Calculated properties

[hybrid DFT (HSE06)] PdAu4Al (space group Amm2): density of states within about 0.4 eV of the Fermi energy = 0.280 states/eV per atom
[DFT (r2SCAN)] Ti2GaN (space group P63/mmc), C substituting for N, 12.5% C: density of states within about 0.4 eV of the Fermi energy = 0.408 states/eV per atom
[hybrid DFT (HSE06)] Ti₂AlN MAX phase, Sb_Ti, substituted fraction x = 1/16: density of states within about 0.4 eV of the Fermi energy = 0.334 states/eV per atom
[DFT (r2SCAN)] Sc₃Ir₂Co (space group Cmmm): density of states within about 0.4 eV of the Fermi energy = 0.273 states/eV per atom, spin polarisation of the electronic states near the Fermi level = 18.37 %, maximum spin magnetic moment on a single atom = 1.257 μ_B
[DFT (r2SCAN)] Ba₂PtNi (space group R3m), v_Ba× (site 2 of 2), 28-site supercell: density of states within about 0.4 eV of the Fermi energy = 0.657 states/eV per atom, spin polarisation of the electronic states near the Fermi level = -4.00 %, net μ_spin per cell = 2.488 μ_B, maximum spin magnetic moment on a single atom = 0.468 μ_B
[DFT (r2SCAN)] Rh6SnPb (space group Cmmm): density of states within about 0.4 eV of the Fermi energy = 1.067 states/eV per atom, GH = 76.88 GPa, VRH Young's modulus = 205.8 GPa, energy of mixing ΔE_mix (reference states: Rh₃Sn and Rh₃Pb, both in space group I4/mmm) = 1.752 meV/atom, Poisson's ratio (Hill) = 0.339, isotropic aggregate VP = 4.984 km/s
[hybrid DFT (HSE06)] Sc₈CS₄ (space group R3̄m), Arᵢ×, 26-site supercell: density of states within about 0.4 eV of the Fermi energy = 0.414 states/eV per atom
[HISS] SrMg₂Zn₉ (space group C2/m): density of states within about 0.4 eV of the Fermi energy = 0.247 states/eV per atom
[TM] BaMg2AgGe (space group I4mm): density of states within about 0.4 eV of the Fermi energy = 0.458 states/eV per atom
[optB88-vdW] Nb₂CuAl₃ (space group P6₃/mmc), Pd_Cu, x_Pd = 25%: density of states within about 0.4 eV of the Fermi energy = 0.391 states/eV per atom
[DFT (LDA)] TiV₂C₂ (space group Immm): density of states within about 0.4 eV of the Fermi energy = 0.430 states/eV per atom
[AM05] FeCoNi₈ (space group P4/m): density of states within about 0.4 eV of the Fermi energy = 1.264 states/eV per atom, spin polarisation of the electronic states near the Fermi level = -61.81 %, maximum spin magnetic moment on a single atom = 2.720 μ_B
[DFT (r2SCAN)] Mg₂RhAu (space group P4/mmm): density of states within about 0.4 eV of the Fermi energy = 0.270 states/eV per atom
[DFT (r2SCAN)] Pt2B (space group P63/mmc), Sc substituting for Pt, 1 in 16: density of states within about 0.4 eV of the Fermi energy = 0.360 states/eV per atom
[DFT (PBEsol)] Ag₄Al₃ (space group I4mm), Si_Al (site 1 of 3), substituted fraction x = 1/15 (remark: doubtful): density of states within about 0.4 eV of the Fermi energy = 0.334 states/eV per atom
[hybrid DFT (HSE06)] CoNi₃Ge₂Si₂ (space group Amm2), Pt_Co, substituted fraction x = 1/4: density of states within about 0.4 eV of the Fermi energy = 0.135 states/eV per atom